DFT results

According to rSCAN, SiGe₃C₄ (space group Pm, monoclinic) (remark: doubtful: it includes the strain energy of another functional's geometry) has a ΔH_mix relative to SiC (Ama2) and GeC (Ama2) of 34.04 meV atom⁻¹. At the HSE06 level, Nb2Ag (space group I4/mmm) shows an E_f of 0.1 eV atom⁻¹. At the r²SCAN level, VFeSb (space group F-43m) (at 2.5 GPa) (remark: doubtful) shows a lowest optical phonon frequency at Γ (imaginary shown as negative) of 229.7 1/cm. At the PBEsol level, Mg₄Nb₂O₉ (space group P6₃/m, hexagonal) shows an electron band mass of 1.03 m_e.